First-principles data

We ran DFT-PBE on K₄SnS₄ in P4̄3m (+1.5% biaxial strain in the (001) plane) (remark: doubtful) and found that its hole mass (harmonic mean over directions) is 6.223 m_e.

We ran DFT-PBE on NaLiTaVO6 in R3 and found that its hole mass (harmonic mean over directions) is 2.580 m_e.

When a nanosheet of indium monosulfide (-2.4% uniaxial strain along a shortest lattice vector) is calculated with DFT-PBEsol (remark: doubtful), the hole mass (harmonic mean over directions) is 2.791 m_e.

When monoclinic hafnia in P2₁/c is calculated with PW91+U, the hole mass (harmonic mean over directions) is 2.422 m_e.

We ran DFT-PBEsol on a nanosheet of ordered W₀.₅Mo₀.₅S₂ (+0.75% uniaxial strain along a shortest lattice vector) and found that its hole mass (harmonic mean over directions) is 0.482 m_e, its energy relative to the unstrained cell is 0.612 meV/atom and its uniaxial stress, positive in tension is 1.020 N/m.

We ran DFT-PBE on HfZr₂SiO₈ in Pmm2 and found that its hole mass (harmonic mean over directions) is 1.441 m_e.

When ZrPtS₄ in C2/m is calculated with SCAN, the hole mass (harmonic mean over directions) is 0.840 m_e.

When 19H-silicon carbide (+1.5% biaxial strain in the (11-20) plane) is calculated with DFT-r2SCAN, the hole mass (harmonic mean over directions) is 0.697 m_e, the energy relative to the unstrained cell is 8.102 meV/atom and the mean in-plane stress, positive in tension is 8.300 GPa. In the lab, unstrained SiC (6H, P63mc) shows a hole mass of 1 m_e (single overall value).

When SnSi₅ in Imm2 is calculated with DFT-PBE, the hole mass (harmonic mean over directions) is 0.186 m_e.

We ran DFT (LDA) on molybdenum sulfide selenide in P3̄m1 (+1.6% biaxial strain in the (0001) plane) (remark: doubtful: the gap is so narrow that the bands may be inverted) and found that its hole mass (harmonic mean over directions) is 0.806 m_e.

When Zr₃Si₃N₈ in R3̄m is calculated with BLYP, the hole mass (harmonic mean over directions) is 0.661 m_e.

We ran DFT-PBEsol on ordered Sc₀.₅Al₀.₅N in P3m1 (remark: doubtful) and found that its hole mass (harmonic mean over directions) is 7.725 m_e.

When hexagonal diamond (carbon) (at 2 GPa) is calculated with GFN1-xTB (tight binding), the hole mass (harmonic mean over directions) is 0.548 m_e. In the lab, C (diamond, Fd-3m) at ambient pressure shows a hole mass of 0.75 m_e (298 K).

We ran DFT-PBEsol on Ga₅ScN₆ in R3 and found that its hole mass (harmonic mean over directions) is 0.535 m_e, its shear modulus (Hill average) is 83.28 GPa, its Young's modulus (Hill average) is 216.0 GPa, its elastic constant C11 is 299.9 GPa and its elastic constant C12 is 135.6 GPa.

When gallium(II) sulfide in R3m is calculated with PBE+D3(BJ), the hole mass (harmonic mean over directions) is 0.400 m_e.

We ran LDA (VWN) on SnPtS4 in P2/m and found that its hole mass (harmonic mean over directions) is 0.450 m_e.

We ran PBE+D3(BJ) on tungsten triselenide in P4/ncc and found that its hole mass (harmonic mean over directions) is 0.575 m_e.

We ran rev-vdW-DF2 on ZnSn₃O₄ in P4mm (at 0.5 GPa) and found that its hole mass (harmonic mean over directions) is 0.936 m_e.

When Ge₂SbAsTe₅ in P3m1 is calculated with rev-vdW-DF2 (remark: doubtful: the gap is so narrow that the bands may be inverted), the hole mass (harmonic mean over directions) is 0.039 m_e.

We ran PBE+D3(BJ) on 3R-molybdenum diselenide (+1.5% biaxial strain in the (0001) plane, other dimensions held) and found that its hole mass (harmonic mean over directions) is 0.820 m_e, its energy relative to the unstrained cell is 5.829 meV/atom and its mean in-plane stress, positive in tension is 3.232 GPa. As measured, MoSe2 (phase not stated) has a hole mass of 0.67 m_e (monolayer, spin-resolved, lighter of two spin-split valence bands).

When Ga₂AlN₃ in Immm (+1% uniaxial strain along [001]) is calculated with DFT-PBEsol, the hole mass (harmonic mean over directions) is 0.599 m_e, the energy relative to the unstrained cell is 1.040 meV/atom and the uniaxial stress, positive in tension is 4.125 GPa.

When ordered W₀.₂₅Mo₀.₇₅O₃ in Pm is calculated with PBE+rVV10L, the hole mass (harmonic mean over directions) is 1.793 m_e.

When ordered W₀.₅Mo₀.₅O₃ in P2₁ (-1% biaxial strain in the (001) plane) is calculated with DFT-PBE (remark: doubtful), the hole mass (harmonic mean over directions) is 1.793 m_e.

We ran r2SCAN+D3(BJ) on SiBr4 in P21/c (-0.75% uniaxial strain along [001]) and found that its hole mass (harmonic mean over directions) is 2.628 m_e.

We ran DFT-PBE on CdBe₃S₂Se₂ in P3m1 and found that its hole mass (harmonic mean over directions) is 0.654 m_e.

We ran PBE+D3(BJ) on B₄N₃P in P6̄m2 and found that its hole mass (harmonic mean over directions) is 0.068 m_e, its shear modulus (Hill average) is 60.77 GPa, its Young's modulus (Hill average) is 153.3 GPa, its elastic constant C11 is 618.4 GPa and its elastic constant C12 is 213.4 GPa.

When SnSeO₄ in Pnma is calculated with DFT-PBEsol, the hole mass (harmonic mean over directions) is 1.280 m_e, the shear modulus (Hill average) is 11.02 GPa, the Young's modulus (Hill average) is 28.27 GPa, the Poisson's ratio (Hill average) is 0.283 and the longitudinal speed of sound in a polycrystal is 2.789 km/s.

We ran PBE+rVV10L on zinc thioaluminate in Fd3̄m (+1.6% uniaxial strain along [110], other dimensions held) and found that its hole mass (harmonic mean over directions) is 0.620 m_e.

We ran DFT-PBEsol on In3AlO6 in R3 (remark: doubtful) and found that its hole mass (harmonic mean over directions) is 1.657 m_e.

When SrSnTi₂O₆ in I4̄2m is calculated with DFT-PBE (remark: doubtful), the hole mass (harmonic mean over directions) is 0.828 m_e.

When zinc-blende ZnSe in F4̄3m (-1.2% uniaxial strain along [110]) is calculated with GLLB-SC, the hole mass (harmonic mean over directions) is 0.273 m_e. As measured, unstrained ZnSe (zincblende, F-43m) has a hole mass of 0.6 m_e.

We ran BLYP on La₃YO₆ in Pm and found that its hole mass (harmonic mean over directions) is 2.622 m_e.